Computed values

Crystal	Space group	System	Method	Electron work function [eV]
orthorhombic CdIr2Y2 (1 0 1)	Immm, No. 71	-	DFT (r2SCAN)	3.27
cubic ZnCu2Zr (3 1 1)	Fm-3m, No. 225	-	r2SCAN+rVV10	4.19
cubic In2PtLi (1 1 1)	Fm-3m, No. 225	-	DFT (r2SCAN)	3.50
orthorhombic Sn2RhLa (1 3 1)	Cmcm, No. 63	-	r2SCAN+rVV10	4.00
tetragonal AlPa3 (1 0 0)	I4/mmm, No. 139	-	r2SCAN+rVV10	3.62
tetragonal In3Zr (1 1 0)	I4/mmm, No. 139	-	r2SCAN+rVV10	4.04
tetragonal Au3Sc2 (1 1 2)	I4/mmm, No. 139	-	DFT (r2SCAN)	3.72
CsCl-type AuSc (1 1 1)	-	-	DFT (r2SCAN)	3.24
OsB2	P63/mmc	(10-10) surface	r2SCAN+rVV10	5.37
cubic ZnAu2Hf (1 1 0)	Fm-3m, No. 225	-	r2SCAN+rVV10	4.42
Ce2SbTe	P4/mmm	(110) surface	r2SCAN+rVV10	3.18
tetragonal SnAu2Sc2 (1 0 0)	P4/mbm, No. 127	-	DFT (r2SCAN)	4.38
tetragonal Mg2YGe2 (1 1 3)	P4/mmm, No. 123	-	DFT (r2SCAN)	4.15
LiSc2Os	Fm-3m	(111) surface, another cut	DFT (r2SCAN)	2.85
orthorhombic BeB2 (0 1 0)	Cmcm, No. 63	-	r2SCAN+rVV10	3.92
Heusler AlZrCu2 (3 3 1)	-	-	r2SCAN+rVV10	4.00